Relaxed structures from a DFT study of Al on Ti's site in TiO2 (I41/amd)

They can include metastable forms and reference structures, such as a clean host or a free molecule. Learned potentials proposed many of the starting structures, and made any amorphous part.

The perfect supercell (108 O and 54 Ti atoms), relaxed in HSE06:
162
Lattice="-3.7775 7.5551 9.5809 -7.5551 3.7775 -9.5809 -13.2214 -1.8888 4.7904" pbc="T T T"
O -15.11 2.832 -6.407
O -11.332 2.832 -6.407
O -7.555 2.832 -6.407
Ti -13.222 2.833 -5.988
Ti -9.444 2.833 -5.988
Ti -5.666 2.833 -5.988
O -13.22 4.722 -5.569
O -9.443 4.722 -5.569
O -17 2.833 -4.012
O -13.223 2.833 -4.012
O -9.445 2.833 -4.012
O -5.667 2.833 -4.012
O -9.445 6.611 -4.012
Ti -16.999 4.722 -3.593
Ti -13.221 4.722 -3.593
Ti -9.444 4.722 -3.593
O -15.11 4.723 -3.174
O -11.333 4.723 -3.174
O -7.555 4.723 -3.174
O -16.999 0.943 -1.617
O -13.221 0.943 -1.617
O -9.444 0.943 -1.617
O -5.666 0.943 -1.617
O -1.889 0.943 -1.617
O -20.776 4.721 -1.617
O -16.999 4.721 -1.617
O -13.221 4.721 -1.617
O -9.444 4.721 -1.617
O -5.666 4.721 -1.617
O -13.221 8.498 -1.617
O -9.444 8.498 -1.617
Ti -15.11 0.945 -1.198
Ti -11.333 0.945 -1.198
Ti -7.555 0.945 -1.198
Ti -3.778 0.945 -1.198
Ti -18.888 4.722 -1.198
Ti -15.11 4.722 -1.198
Ti -11.333 4.722 -1.198
Ti -7.555 4.722 -1.198
Ti -11.333 8.5 -1.198
O -18.887 2.833 -0.779
O -15.109 2.833 -0.779
O -11.331 2.833 -0.779
O -7.554 2.833 -0.779
O -3.776 2.833 -0.779
O -18.887 6.611 -0.779
O -15.109 6.611 -0.779
O -11.331 6.611 -0.779
O -7.554 6.611 -0.779
O -11.331 10.388 -0.779
O -15.111 0.945 0.779
O -11.334 0.945 0.779
O -7.556 0.945 0.779
O -3.779 0.945 0.779
O -18.889 4.722 0.779
O -15.111 4.722 0.779
O -11.334 4.722 0.779
O -7.556 4.722 0.779
O -15.111 8.5 0.779
O -11.334 8.5 0.779
Ti -18.887 2.833 1.198
Ti -15.11 2.833 1.198
Ti -11.332 2.833 1.198
Ti -7.555 2.833 1.198
Ti -3.777 2.833 1.198
Ti -22.665 6.611 1.198
Ti -18.887 6.611 1.198
Ti -15.11 6.611 1.198
Ti -11.332 6.611 1.198
Ti -7.555 6.611 1.198
Ti -15.11 10.388 1.198
Ti -11.332 10.388 1.198
O -16.999 2.834 1.617
O -13.221 2.834 1.617
O -9.444 2.834 1.617
O -5.666 2.834 1.617
O -20.777 6.612 1.617
O -16.999 6.612 1.617
O -13.221 6.612 1.617
O -9.444 6.612 1.617
O -13.221 10.389 1.617
O -11.332 -0.946 3.174
O -15.11 2.832 3.174
O -11.332 2.832 3.174
O -7.555 2.832 3.174
O -3.777 2.832 3.174
O -18.888 6.61 3.174
O -15.11 6.61 3.174
O -11.332 6.61 3.174
O -7.555 6.61 3.174
Ti -13.222 -0.944 3.593
Ti -9.444 -0.944 3.593
Ti -16.999 2.833 3.593
Ti -13.222 2.833 3.593
Ti -9.444 2.833 3.593
Ti -5.666 2.833 3.593
Ti -1.889 2.833 3.593
Ti -20.777 6.611 3.593
Ti -16.999 6.611 3.593
Ti -13.222 6.611 3.593
Ti -9.444 6.611 3.593
Ti -5.666 6.611 3.593
O -13.22 0.944 4.012
O -9.443 0.944 4.012
O -16.998 4.722 4.012
O -13.22 4.722 4.012
O -9.443 4.722 4.012
O -5.665 4.722 4.012
O -20.775 8.499 4.012
O -16.998 8.499 4.012
O -13.22 8.499 4.012
O -9.443 8.499 4.012
O -13.223 -0.944 5.569
O -17 2.833 5.569
O -13.223 2.833 5.569
O -9.445 2.833 5.569
O -5.667 2.833 5.569
O -20.778 6.611 5.569
O -17 6.611 5.569
O -13.223 6.611 5.569
O -9.445 6.611 5.569
O -5.667 6.611 5.569
Ti -13.221 0.944 5.988
Ti -16.999 4.722 5.988
Ti -13.221 4.722 5.988
Ti -9.444 4.722 5.988
Ti -5.666 4.722 5.988
Ti -20.776 8.499 5.988
Ti -16.999 8.499 5.988
Ti -13.221 8.499 5.988
Ti -9.444 8.499 5.988
O -15.11 0.946 6.407
O -11.333 0.946 6.407
O -18.888 4.723 6.407
O -15.11 4.723 6.407
O -11.333 4.723 6.407
O -7.555 4.723 6.407
O -3.778 4.723 6.407
O -22.665 8.501 6.407
O -18.888 8.501 6.407
O -15.11 8.501 6.407
O -11.333 8.501 6.407
O -7.555 8.501 6.407
O -16.999 4.721 7.964
O -13.221 4.721 7.964
O -9.444 4.721 7.964
Ti -15.11 4.722 8.383
Ti -11.333 4.722 8.383
Ti -7.555 4.722 8.383
O -15.109 2.833 8.802
O -18.887 6.611 8.802
O -15.109 6.611 8.802
O -11.331 6.611 8.802
O -7.554 6.611 8.802
O -15.111 4.722 10.359
O -11.334 4.722 10.359
Ti -18.887 6.611 10.778
Ti -15.11 6.611 10.778
Ti -11.332 6.611 10.778
O -16.999 6.612 11.197
O -13.221 6.612 11.197
O -9.444 6.612 11.197

The perfect supercell (108 O and 54 Ti atoms), relaxed in DD-r2SCAN:
162
Lattice="-3.7775 7.5551 9.5809 -7.5551 3.7775 -9.5809 -13.2214 -1.8888 4.7904" pbc="T T T"
O -15.11 2.832 -6.405
O -11.332 2.832 -6.405
O -7.555 2.832 -6.405
Ti -13.222 2.833 -5.988
Ti -9.444 2.833 -5.988
Ti -5.666 2.833 -5.988
O -13.22 4.722 -5.571
O -9.443 4.722 -5.571
O -17 2.833 -4.01
O -13.222 2.833 -4.01
O -9.445 2.833 -4.01
O -5.667 2.833 -4.01
O -9.445 6.611 -4.01
Ti -16.999 4.722 -3.593
Ti -13.221 4.722 -3.593
Ti -9.444 4.722 -3.593
O -15.11 4.723 -3.176
O -11.333 4.723 -3.176
O -7.555 4.723 -3.176
O -16.999 0.943 -1.615
O -13.221 0.943 -1.615
O -9.444 0.943 -1.615
O -5.666 0.943 -1.615
O -1.889 0.943 -1.615
O -20.776 4.721 -1.615
O -16.999 4.721 -1.615
O -13.221 4.721 -1.615
O -9.444 4.721 -1.615
O -5.666 4.721 -1.615
O -13.221 8.498 -1.615
O -9.444 8.498 -1.615
Ti -15.11 0.945 -1.198
Ti -11.333 0.945 -1.198
Ti -7.555 0.945 -1.198
Ti -3.778 0.945 -1.198
Ti -18.888 4.722 -1.198
Ti -15.11 4.722 -1.198
Ti -11.333 4.722 -1.198
Ti -7.555 4.722 -1.198
Ti -11.333 8.5 -1.198
O -18.887 2.833 -0.78
O -15.109 2.833 -0.78
O -11.332 2.833 -0.78
O -7.554 2.833 -0.78
O -3.776 2.833 -0.78
O -18.887 6.611 -0.78
O -15.109 6.611 -0.78
O -11.332 6.611 -0.78
O -7.554 6.611 -0.78
O -11.332 10.388 -0.78
O -15.111 0.945 0.78
O -11.334 0.945 0.78
O -7.556 0.945 0.78
O -3.779 0.945 0.78
O -18.889 4.722 0.78
O -15.111 4.722 0.78
O -11.334 4.722 0.78
O -7.556 4.722 0.78
O -15.111 8.5 0.78
O -11.334 8.5 0.78
Ti -18.887 2.833 1.198
Ti -15.11 2.833 1.198
Ti -11.332 2.833 1.198
Ti -7.555 2.833 1.198
Ti -3.777 2.833 1.198
Ti -22.665 6.611 1.198
Ti -18.887 6.611 1.198
Ti -15.11 6.611 1.198
Ti -11.332 6.611 1.198
Ti -7.555 6.611 1.198
Ti -15.11 10.388 1.198
Ti -11.332 10.388 1.198
O -16.999 2.834 1.615
O -13.221 2.834 1.615
O -9.444 2.834 1.615
O -5.666 2.834 1.615
O -20.777 6.612 1.615
O -16.999 6.612 1.615
O -13.221 6.612 1.615
O -9.444 6.612 1.615
O -13.221 10.389 1.615
O -11.332 -0.945 3.176
O -15.11 2.832 3.176
O -11.332 2.832 3.176
O -7.555 2.832 3.176
O -3.777 2.832 3.176
O -18.888 6.61 3.176
O -15.11 6.61 3.176
O -11.332 6.61 3.176
O -7.555 6.61 3.176
Ti -13.222 -0.944 3.593
Ti -9.444 -0.944 3.593
Ti -16.999 2.833 3.593
Ti -13.222 2.833 3.593
Ti -9.444 2.833 3.593
Ti -5.666 2.833 3.593
Ti -1.889 2.833 3.593
Ti -20.777 6.611 3.593
Ti -16.999 6.611 3.593
Ti -13.222 6.611 3.593
Ti -9.444 6.611 3.593
Ti -5.666 6.611 3.593
O -13.22 0.944 4.01
O -9.443 0.944 4.01
O -16.998 4.722 4.01
O -13.22 4.722 4.01
O -9.443 4.722 4.01
O -5.665 4.722 4.01
O -20.775 8.499 4.01
O -16.998 8.499 4.01
O -13.22 8.499 4.01
O -9.443 8.499 4.01
O -13.222 -0.944 5.571
O -17 2.833 5.571
O -13.222 2.833 5.571
O -9.445 2.833 5.571
O -5.667 2.833 5.571
O -20.778 6.611 5.571
O -17 6.611 5.571
O -13.222 6.611 5.571
O -9.445 6.611 5.571
O -5.667 6.611 5.571
Ti -13.221 0.944 5.988
Ti -16.999 4.722 5.988
Ti -13.221 4.722 5.988
Ti -9.444 4.722 5.988
Ti -5.666 4.722 5.988
Ti -20.776 8.499 5.988
Ti -16.999 8.499 5.988
Ti -13.221 8.499 5.988
Ti -9.444 8.499 5.988
O -15.11 0.945 6.405
O -11.333 0.945 6.405
O -18.888 4.723 6.405
O -15.11 4.723 6.405
O -11.333 4.723 6.405
O -7.555 4.723 6.405
O -3.778 4.723 6.405
O -22.665 8.501 6.405
O -18.888 8.501 6.405
O -15.11 8.501 6.405
O -11.333 8.501 6.405
O -7.555 8.501 6.405
O -16.999 4.721 7.966
O -13.221 4.721 7.966
O -9.444 4.721 7.966
Ti -15.11 4.722 8.383
Ti -11.333 4.722 8.383
Ti -7.555 4.722 8.383
O -15.109 2.833 8.801
O -18.887 6.611 8.801
O -15.109 6.611 8.801
O -11.332 6.611 8.801
O -7.554 6.611 8.801
O -15.111 4.722 10.361
O -11.334 4.722 10.361
Ti -18.887 6.611 10.778
Ti -15.11 6.611 10.778
Ti -11.332 6.611 10.778
O -16.999 6.612 11.196
O -13.221 6.612 11.196
O -9.444 6.612 11.196

The perfect supercell (108 O and 54 Ti atoms), relaxed in HISS:
162
Lattice="-3.7775 7.5551 9.5809 -7.5551 3.7775 -9.5809 -13.2214 -1.8888 4.7904" pbc="T T T"
O -15.11 2.832 -6.412
O -11.333 2.832 -6.412
O -7.555 2.832 -6.412
Ti -13.221 2.833 -5.988
Ti -9.444 2.833 -5.988
Ti -5.666 2.833 -5.988
O -13.221 4.722 -5.564
O -9.443 4.722 -5.564
O -17 2.833 -4.017
O -13.222 2.833 -4.017
O -9.445 2.833 -4.017
O -5.667 2.833 -4.017
O -9.445 6.611 -4.017
Ti -16.999 4.722 -3.593
Ti -13.221 4.722 -3.593
Ti -9.444 4.722 -3.593
O -15.11 4.723 -3.168
O -11.333 4.723 -3.168
O -7.555 4.723 -3.168
O -16.999 0.944 -1.622
O -13.221 0.944 -1.622
O -9.444 0.944 -1.622
O -5.666 0.944 -1.622
O -1.889 0.944 -1.622
O -20.776 4.721 -1.622
O -16.999 4.721 -1.622
O -13.221 4.721 -1.622
O -9.444 4.721 -1.622
O -5.666 4.721 -1.622
O -13.221 8.499 -1.622
O -9.444 8.499 -1.622
Ti -15.11 0.944 -1.198
Ti -11.333 0.944 -1.198
Ti -7.555 0.944 -1.198
Ti -3.778 0.944 -1.198
Ti -18.888 4.722 -1.198
Ti -15.11 4.722 -1.198
Ti -11.333 4.722 -1.198
Ti -7.555 4.722 -1.198
Ti -11.333 8.5 -1.198
O -18.887 2.833 -0.773
O -15.109 2.833 -0.773
O -11.332 2.833 -0.773
O -7.554 2.833 -0.773
O -3.777 2.833 -0.773
O -18.887 6.611 -0.773
O -15.109 6.611 -0.773
O -11.332 6.611 -0.773
O -7.554 6.611 -0.773
O -11.332 10.388 -0.773
O -15.111 0.944 0.773
O -11.333 0.944 0.773
O -7.556 0.944 0.773
O -3.778 0.944 0.773
O -18.888 4.722 0.773
O -15.111 4.722 0.773
O -11.333 4.722 0.773
O -7.556 4.722 0.773
O -15.111 8.5 0.773
O -11.333 8.5 0.773
Ti -18.888 2.833 1.198
Ti -15.11 2.833 1.198
Ti -11.332 2.833 1.198
Ti -7.555 2.833 1.198
Ti -3.777 2.833 1.198
Ti -22.665 6.611 1.198
Ti -18.888 6.611 1.198
Ti -15.11 6.611 1.198
Ti -11.332 6.611 1.198
Ti -7.555 6.611 1.198
Ti -15.11 10.388 1.198
Ti -11.332 10.388 1.198
O -16.999 2.834 1.622
O -13.221 2.834 1.622
O -9.444 2.834 1.622
O -5.666 2.834 1.622
O -20.776 6.611 1.622
O -16.999 6.611 1.622
O -13.221 6.611 1.622
O -9.444 6.611 1.622
O -13.221 10.389 1.622
O -11.333 -0.945 3.168
O -15.11 2.832 3.168
O -11.333 2.832 3.168
O -7.555 2.832 3.168
O -3.777 2.832 3.168
O -18.888 6.61 3.168
O -15.11 6.61 3.168
O -11.333 6.61 3.168
O -7.555 6.61 3.168
Ti -13.221 -0.944 3.593
Ti -9.444 -0.944 3.593
Ti -16.999 2.833 3.593
Ti -13.221 2.833 3.593
Ti -9.444 2.833 3.593
Ti -5.666 2.833 3.593
Ti -1.889 2.833 3.593
Ti -20.777 6.611 3.593
Ti -16.999 6.611 3.593
Ti -13.221 6.611 3.593
Ti -9.444 6.611 3.593
Ti -5.666 6.611 3.593
O -13.221 0.944 4.017
O -9.443 0.944 4.017
O -16.998 4.722 4.017
O -13.221 4.722 4.017
O -9.443 4.722 4.017
O -5.666 4.722 4.017
O -20.776 8.499 4.017
O -16.998 8.499 4.017
O -13.221 8.499 4.017
O -9.443 8.499 4.017
O -13.222 -0.944 5.564
O -17 2.833 5.564
O -13.222 2.833 5.564
O -9.445 2.833 5.564
O -5.667 2.833 5.564
O -20.777 6.611 5.564
O -17 6.611 5.564
O -13.222 6.611 5.564
O -9.445 6.611 5.564
O -5.667 6.611 5.564
Ti -13.221 0.944 5.988
Ti -16.999 4.722 5.988
Ti -13.221 4.722 5.988
Ti -9.444 4.722 5.988
Ti -5.666 4.722 5.988
Ti -20.776 8.499 5.988
Ti -16.999 8.499 5.988
Ti -13.221 8.499 5.988
Ti -9.444 8.499 5.988
O -15.11 0.945 6.412
O -11.333 0.945 6.412
O -18.888 4.723 6.412
O -15.11 4.723 6.412
O -11.333 4.723 6.412
O -7.555 4.723 6.412
O -3.778 4.723 6.412
O -22.665 8.5 6.412
O -18.888 8.5 6.412
O -15.11 8.5 6.412
O -11.333 8.5 6.412
O -7.555 8.5 6.412
O -16.999 4.721 7.959
O -13.221 4.721 7.959
O -9.444 4.721 7.959
Ti -15.11 4.722 8.383
Ti -11.333 4.722 8.383
Ti -7.555 4.722 8.383
O -15.109 2.833 8.808
O -18.887 6.611 8.808
O -15.109 6.611 8.808
O -11.332 6.611 8.808
O -7.554 6.611 8.808
O -15.111 4.722 10.354
O -11.333 4.722 10.354
Ti -18.888 6.611 10.778
Ti -15.11 6.611 10.778
Ti -11.332 6.611 10.778
O -16.999 6.611 11.203
O -13.221 6.611 11.203
O -9.444 6.611 11.203

The perfect supercell (108 O and 54 Ti atoms), relaxed in r2SCAN:
162
Lattice="-3.7775 7.5551 9.5809 -7.5551 3.7775 -9.5809 -13.2214 -1.8888 4.7904" pbc="T T T"
O -15.11 2.833 -6.397
O -11.333 2.833 -6.397
O -7.555 2.833 -6.397
Ti -13.221 2.833 -5.988
Ti -9.444 2.833 -5.988
Ti -5.666 2.833 -5.988
O -13.221 4.722 -5.579
O -9.444 4.722 -5.579
O -16.999 2.833 -4.002
O -13.222 2.833 -4.002
O -9.444 2.833 -4.002
O -5.666 2.833 -4.002
O -9.444 6.611 -4.002
Ti -16.999 4.722 -3.593
Ti -13.221 4.722 -3.593
Ti -9.444 4.722 -3.593
O -15.11 4.722 -3.184
O -11.333 4.722 -3.184
O -7.555 4.722 -3.184
O -16.999 0.944 -1.607
O -13.221 0.944 -1.607
O -9.444 0.944 -1.607
O -5.666 0.944 -1.607
O -1.889 0.944 -1.607
O -20.776 4.722 -1.607
O -16.999 4.722 -1.607
O -13.221 4.722 -1.607
O -9.444 4.722 -1.607
O -5.666 4.722 -1.607
O -13.221 8.499 -1.607
O -9.444 8.499 -1.607
Ti -15.11 0.944 -1.198
Ti -11.333 0.944 -1.198
Ti -7.555 0.944 -1.198
Ti -3.778 0.944 -1.198
Ti -18.888 4.722 -1.198
Ti -15.11 4.722 -1.198
Ti -11.333 4.722 -1.198
Ti -7.555 4.722 -1.198
Ti -11.333 8.5 -1.198
O -18.887 2.833 -0.788
O -15.11 2.833 -0.788
O -11.332 2.833 -0.788
O -7.555 2.833 -0.788
O -3.777 2.833 -0.788
O -18.887 6.611 -0.788
O -15.11 6.611 -0.788
O -11.332 6.611 -0.788
O -7.555 6.611 -0.788
O -11.332 10.388 -0.788
O -15.11 0.944 0.788
O -11.333 0.944 0.788
O -7.555 0.944 0.788
O -3.778 0.944 0.788
O -18.888 4.722 0.788
O -15.11 4.722 0.788
O -11.333 4.722 0.788
O -7.555 4.722 0.788
O -15.11 8.499 0.788
O -11.333 8.499 0.788
Ti -18.888 2.833 1.198
Ti -15.11 2.833 1.198
Ti -11.333 2.833 1.198
Ti -7.555 2.833 1.198
Ti -3.777 2.833 1.198
Ti -22.665 6.611 1.198
Ti -18.888 6.611 1.198
Ti -15.11 6.611 1.198
Ti -11.333 6.611 1.198
Ti -7.555 6.611 1.198
Ti -15.11 10.388 1.198
Ti -11.333 10.388 1.198
O -16.999 2.833 1.607
O -13.221 2.833 1.607
O -9.444 2.833 1.607
O -5.666 2.833 1.607
O -20.776 6.611 1.607
O -16.999 6.611 1.607
O -13.221 6.611 1.607
O -9.444 6.611 1.607
O -13.221 10.388 1.607
O -11.333 -0.945 3.184
O -15.11 2.833 3.184
O -11.333 2.833 3.184
O -7.555 2.833 3.184
O -3.778 2.833 3.184
O -18.888 6.611 3.184
O -15.11 6.611 3.184
O -11.333 6.611 3.184
O -7.555 6.611 3.184
Ti -13.221 -0.944 3.593
Ti -9.444 -0.944 3.593
Ti -16.999 2.833 3.593
Ti -13.221 2.833 3.593
Ti -9.444 2.833 3.593
Ti -5.666 2.833 3.593
Ti -1.889 2.833 3.593
Ti -20.776 6.611 3.593
Ti -16.999 6.611 3.593
Ti -13.221 6.611 3.593
Ti -9.444 6.611 3.593
Ti -5.666 6.611 3.593
O -13.221 0.944 4.002
O -9.444 0.944 4.002
O -16.999 4.722 4.002
O -13.221 4.722 4.002
O -9.444 4.722 4.002
O -5.666 4.722 4.002
O -20.776 8.499 4.002
O -16.999 8.499 4.002
O -13.221 8.499 4.002
O -9.444 8.499 4.002
O -13.222 -0.944 5.579
O -16.999 2.833 5.579
O -13.222 2.833 5.579
O -9.444 2.833 5.579
O -5.666 2.833 5.579
O -20.777 6.611 5.579
O -16.999 6.611 5.579
O -13.222 6.611 5.579
O -9.444 6.611 5.579
O -5.666 6.611 5.579
Ti -13.221 0.944 5.988
Ti -16.999 4.722 5.988
Ti -13.221 4.722 5.988
Ti -9.444 4.722 5.988
Ti -5.666 4.722 5.988
Ti -20.776 8.499 5.988
Ti -16.999 8.499 5.988
Ti -13.221 8.499 5.988
Ti -9.444 8.499 5.988
O -15.11 0.945 6.397
O -11.333 0.945 6.397
O -18.888 4.722 6.397
O -15.11 4.722 6.397
O -11.333 4.722 6.397
O -7.555 4.722 6.397
O -3.778 4.722 6.397
O -22.665 8.5 6.397
O -18.888 8.5 6.397
O -15.11 8.5 6.397
O -11.333 8.5 6.397
O -7.555 8.5 6.397
O -16.999 4.722 7.974
O -13.221 4.722 7.974
O -9.444 4.722 7.974
Ti -15.11 4.722 8.383
Ti -11.333 4.722 8.383
Ti -7.555 4.722 8.383
O -15.11 2.833 8.792
O -18.887 6.611 8.792
O -15.11 6.611 8.792
O -11.332 6.611 8.792
O -7.555 6.611 8.792
O -15.11 4.722 10.369
O -11.333 4.722 10.369
Ti -18.888 6.611 10.778
Ti -15.11 6.611 10.778
Ti -11.333 6.611 10.778
O -16.999 6.611 11.188
O -13.221 6.611 11.188
O -9.444 6.611 11.188

A periodic cell (1 Al, 108 O and 53 Ti atoms, charge -1), relaxed in HSE06:
162
Lattice="-3.7775 7.5551 9.5809 -7.5551 3.7775 -9.5809 -13.2214 -1.8888 4.7904" pbc="T T T"
O -15.108 2.831 -6.404
O -11.332 2.835 -6.405
O -7.555 2.828 -6.405
Ti -13.225 2.837 -5.984
Ti -9.445 2.839 -5.981
Ti -5.671 2.838 -5.987
O -13.224 4.724 -5.571
O -9.442 4.722 -5.568
O -16.997 2.833 -4.011
O -13.229 2.835 -4.012
O -9.439 2.835 -4.011
O -5.668 2.833 -4.011
O -9.449 6.609 -4.011
Ti -17.001 4.725 -3.598
Ti -13.213 4.729 -3.586
Ti -9.437 4.734 -3.583
O -15.114 4.731 -3.175
O -11.333 4.705 -3.161
O -7.554 4.726 -3.168
O -16.999 0.942 -1.616
O -13.222 0.945 -1.612
O -9.443 0.947 -1.612
O -5.665 0.946 -1.616
O -1.89 0.942 -1.615
O -20.777 4.72 -1.615
O -17.001 4.724 -1.618
O -13.224 4.719 -1.615
O -9.444 4.721 -1.611
O -5.661 4.723 -1.611
O -13.22 8.489 -1.614
O -9.448 8.493 -1.611
Ti -15.112 0.948 -1.194
Ti -7.555 0.95 -1.195
Ti -3.774 0.949 -1.196
Ti -11.333 0.983 -1.167
Ti -18.894 4.723 -1.202
Ti -15.116 4.72 -1.199
Ti -11.334 4.684 -1.173
Ti -7.552 4.719 -1.202
Ti -11.335 8.484 -1.173
O -18.883 2.833 -0.778
O -15.104 2.833 -0.787
O -7.56 2.834 -0.786
O -3.772 2.837 -0.782
O -18.89 6.61 -0.778
O -15.111 6.612 -0.778
O -11.334 6.589 -0.761
O -7.553 6.612 -0.778
O -11.334 10.383 -0.782
O -11.333 2.833 -0.718
O -15.112 0.939 0.775
O -7.554 0.94 0.775
O -3.779 0.946 0.776
O -11.333 0.956 0.817
O -18.888 4.723 0.78
O -15.113 4.726 0.775
O -11.334 4.709 0.819
O -7.554 4.726 0.778
O -15.113 8.501 0.779
O -11.334 8.501 0.776
Ti -18.858 2.834 1.204
Ti -15.026 2.833 1.2
Al -11.333 2.833 1.199
Ti -7.635 2.834 1.2
Ti -3.801 2.841 1.2
Ti -11.332 6.526 1.198
Ti -22.673 6.634 1.197
Ti -18.888 6.609 1.2
Ti -15.106 6.607 1.199
Ti -7.552 6.604 1.201
Ti -15.109 10.388 1.198
Ti -11.334 10.359 1.193
O -17.001 2.834 1.622
O -13.209 2.834 1.579
O -9.456 2.834 1.58
O -5.663 2.835 1.621
O -20.778 6.611 1.621
O -17 6.613 1.619
O -13.226 6.613 1.622
O -9.439 6.612 1.623
O -13.223 10.389 1.618
O -11.333 2.833 3.115
O -11.333 -0.94 3.183
O -15.088 2.834 3.159
O -7.575 2.831 3.159
O -3.778 2.832 3.177
O -18.887 6.609 3.177
O -15.112 6.611 3.176
O -11.333 6.605 3.184
O -7.551 6.608 3.176
Ti -13.219 -0.948 3.6
Ti -9.449 -0.945 3.593
Ti -16.984 2.835 3.57
Ti -13.184 2.834 3.57
Ti -9.483 2.834 3.565
Ti -5.679 2.831 3.568
Ti -1.892 2.836 3.594
Ti -20.781 6.607 3.594
Ti -16.998 6.613 3.596
Ti -13.22 6.617 3.597
Ti -9.448 6.612 3.592
Ti -5.665 6.609 3.594
O -13.221 0.944 4.009
O -9.446 0.943 4.01
O -16.989 4.721 4.012
O -13.218 4.724 4.013
O -9.445 4.722 4.01
O -5.669 4.716 4.01
O -20.778 8.498 4.013
O -16.995 8.5 4.015
O -13.224 8.501 4.015
O -9.442 8.5 4.013
O -13.226 -0.945 5.565
O -16.994 2.835 5.57
O -13.204 2.834 5.559
O -9.467 2.834 5.559
O -5.665 2.83 5.571
O -20.776 6.61 5.571
O -16.993 6.612 5.571
O -13.231 6.614 5.572
O -9.443 6.61 5.571
O -5.666 6.606 5.569
Ti -13.233 0.938 5.981
Ti -16.988 4.713 5.99
Ti -13.229 4.713 5.983
Ti -9.444 4.715 5.983
Ti -5.657 4.711 5.989
Ti -20.774 8.497 5.989
Ti -16.992 8.499 5.996
Ti -13.225 8.501 5.996
Ti -9.442 8.497 5.989
O -15.109 0.95 6.409
O -11.335 0.939 6.409
O -18.883 4.722 6.41
O -15.108 4.721 6.408
O -11.335 4.729 6.41
O -7.556 4.716 6.407
O -3.78 4.717 6.409
O -22.665 8.501 6.408
O -18.887 8.498 6.408
O -15.111 8.523 6.42
O -11.333 8.497 6.408
O -7.555 8.499 6.407
O -16.993 4.724 7.969
O -13.224 4.724 7.969
O -9.444 4.717 7.964
Ti -15.108 4.735 8.411
Ti -11.337 4.725 8.381
Ti -7.558 4.721 8.382
O -15.109 2.833 8.802
O -18.886 6.607 8.802
O -15.108 6.63 8.819
O -11.33 6.609 8.802
O -7.554 6.61 8.802
O -15.113 4.718 10.357
O -11.334 4.721 10.36
Ti -18.881 6.607 10.778
Ti -11.333 6.611 10.78
Ti -15.112 6.69 10.778
O -17.003 6.609 11.201
O -13.218 6.61 11.203
O -9.443 6.612 11.199
